Formula  Symmetry  System  Theory  Remark  Result
wurtzite ZnO in which Na replaces 8.33% of the cations and 4.17% of the O sites are left vacant for charge compensation  -  stress-free, one quasi-random Zn44Na4O46 cell, lowest unconstrained path found for polarization reversal in 48 formula units  DFT-r2SCAN  not checked against measurements  switching barrier 45.6 meV per formula unit
a-InGaZnO₄ (low density, 5.24 g/cc)  -  O atom (bonded to 1 In, 1 Ga and 1 Zn; 2.89 Å from the defect) at an O vacancy holding two H (charge 0; as two H on metals; the missing O was bonded to 1 In, 1 Ga and 1 Zn; nearest metals Ga at 1.7 Å, Zn at 2.0 Å, In at 2.6 Å, Zn at 3.0 Å and In at 3.6 Å)  DFT-r2SCAN  such values missed their lab check; a learned potential made the glass; includes a lasting rearrangement of the glass  quadrupole coupling C_Q of ¹⁷O -4.20 MHz; field-gradient asymmetry η 0.81
a Si dangling bond (backed by three C) with added O near the interface of nitrided SiO2 on the polar faces of 4H-SiC  -  0.7 Å into the 4H-SiC from interface 1, the Si face, (0001), of 4H-SiC against nitrided SiO2  HISS  one site in one model; a lower structure may be missing; the passivant also bonds to other atoms; a nearby site is lower; a lower state of another sort isn't counted; the same calculation in HSE06 missed its lab check  transition level above valence band of 4H-SiC (+1/-1) 0.09 eV
surface reaction CH₃CH₂CH₂* → CH₃CH₂CH* + H* over η2-CuAl(001) (Al/Cu termination, b < c < a setting)  -  -  harmonic transition-state theory on optB88-vdW//rev-vdW-DF2  the same calculation in rev-vdW-DF2 missed its lab check on barriers; the barrier may be too low, as DFT didn't follow the whole path  log10 of the forward rate constant in s⁻¹ (200 °C) -5.9; log10 of the forward rate constant in s⁻¹ (300 °C) -2.6; log10 of the forward rate constant in s⁻¹ (400 °C) -0.3; log10 of the backward rate constant in s⁻¹ (300 °C, per site at unit coverages) 0.4
HfC  Fm-3m  In migration by the vacancy mechanism, on C's site, paired with a vacancy of C  PBEsol on r²SCAN geometries  not checked against measurements  solute-vacancy binding energy (positive if they attract) 0.10 eV
hexagonal-phase La₂O₃(0001), bare  -  band of the antisymmetric Si-C stretch of CH3 bonded to Si (mixed with the rock of CH3 bonded to Si; 2 modes per cell) at the reacting site after the step SiMe3(NMe2) → SiMe3* + NMe2*, 1.2 nm² cell  DFT-PBEsol  not checked against measurements; the product may have lower forms  infrared intensity (per cell, field normal to the surface) 0.2 km/mol
Al replacing Ta in the TiN(001) / a-Ta₂O₅ / TiN(001) stack with 5.2 O atoms per nm² in excess  -  2.8 Å from the electrode's outer plane at interface 1, at a site bonded to 1 N + 6 O, 8.6×10¹³ per cm²  DFT-PBEsol  one site in one model; includes a wider rearrangement of the stack; only its sign was checked against measurements  shift of the electron barrier (positive if the effective work function rises) -0.03 eV
hydroxylated α-Al₂O₃(0001) with a bridging OH density of 15.3 nm⁻²  -  band of the O-H stretch of weakly hydrogen-bonded OH bonded to two Al (the lower in wavenumber of 2 such; one mode per cell) at the reacting site before the step O-H* + O-SiMe2(NMe2)* → (O)2SiMe2* + HNMe2 (earlier: SiMe2(NMe2)2 binds at O-H and loses NMe2 as HNMe2), 1.4 nm² cell  DFT-PBEsol  -  mean length of the stretching bonds 0.969 Å
beta-gallium sesquioxide  C2/m, #12  Hf_Ga–Oᵢ, in its lowest form at each charge  DFT-r2SCAN  not checked against measurements  transition level above valence band (+1/-1) 1.53 eV; pressure coefficient of the transition level's height above the valence band (+1/-1) 13 meV/GPa; pressure coefficient of the transition level's depth below the conduction band (+1/-1) 32 meV/GPa
cyclo[C(CH₃)(SiCl₂)CHCHCHCH]* on Si-terminated HfSi(210) (b < c < a setting)  -  -  rev-vdW-DF2  -  net Bader charge on the adsorbate -1.62 e; work function change on adsorption (one adsorbate per 1.07 nm²) 0.10 eV; highest harmonic wavenumber of the adsorbate 3100 cm-1
Σ17 (530)[001] symmetric tilt boundary in bcc tungsten containing fluorine impurities  -  substituting for W, 1.14 solute atoms per nm²  LAK + Landauer transport  the same calculation in r2SCAN missed its lab check on pure metals' clean boundaries; may not be converged  specific resistance added to the clean boundary's -0.11 fΩ m²; specific resistance 1.66 fΩ m²; mean electron reflection probability 54.9 %; Landauer conductance per area 0.3314 ×10¹⁵ S/m²
Mo2C  Pbcn  Mn on Mo's site, rich limits set by the pure elements or spontaneous vacancies, ignoring other compounds  DFT-r2SCAN  not checked against measurements  solution energy (Mo-rich, Mn from bulk Mn) 0.26 eV; solution energy (C-rich, Mn from bulk Mn) 0.00 eV
non-polar orthorhombic (Pbcn) HfO2 with Y on 6.25% of the cation sites and compensating vacancies on 1.56% of the O sites, with the dopants filling adjacent cation planes in turn, normal to the polar phase's c axis  -  stress-free, Hf30Y2O63 cell  r²SCAN+rVV10  -  effective coordination number of Y 5.0; mean bond length of Y 2.208 Å; effective coordination number of Hf 5.8; mean bond length of Hf 2.081 Å; effective coordination number of O 2.9; mean bond length of O 2.086 Å
aqueous oxidation of the Si-H bond of SiH(CH3)2-H (a cluster model of hydrogen-rich SiC or SiCO) by peracetic acid  -  3 further explicit waters, etchant at 1 mol/L, one-step oxidation  ωB97M-V/SMD//B3LYP-D4  this method missed its lab check; the change with temperature is unreliable; B3LYP-D4 and ωB97M-V disagree, so the saddle may be misplaced; probably too high, as this functional overestimates saddles with a long O-O bond  Gibbs energy barrier at 80 °C (largest rise from the reactants or any minimum reached first) 145.1 kJ/mol; log10 of the Eyring rate per bond in s⁻¹ (80 °C, 1 mol/L of etchant) -8.6
acid hydrolysis of the Si–Si bond in the silicon cluster model SiHF₂-SiH₃ by H₃O⁺ in aqueous solution  -  3 further explicit waters, etchant at 1 mol/L, associative path  ωB97M-V/C-PCM//B3LYP-D4  this method missed its lab check; the change with temperature is unreliable; probably too high, as the hydronium must stay beside the bond  log10 of the Eyring rate per bond in s⁻¹ (80 °C, 1 mol/L of etchant) -15.8; log10 of the Eyring rate per bond in s⁻¹ (160 °C, 1 mol/L of etchant) -12.4
amorphous SiO2 with 4.1 F per nm²  -  surface Si atom (bonded to 4 O, and to C of the adsorbate; 2.9 Å below the adsorbate-free surface's top heavy atom) beside intact adsorbed 1,3-dimethylimidazol-2-ylidene, coverage 0.69 per nm²  r²SCAN ΔSCF on r²SCAN+rVV10 geometries  its lab check passed, but had no case like this; one small patch, and a learned potential made the glass; the surface is metastable, as it has a lower form  core-level Si 2p3/2 binding energy (from the vacuum level of the adsorbate-free surface, calibrated to one measured line) 108.92 eV; core-level Si 2p3/2 binding-energy shift (relative to the substrate's own line) -0.59 eV; initial-state part of the Si 2p3/2 shift (relative to the substrate's own line) -0.19 eV; final-state (screening) part of the Si 2p3/2 shift (relative to the substrate's own line) -0.40 eV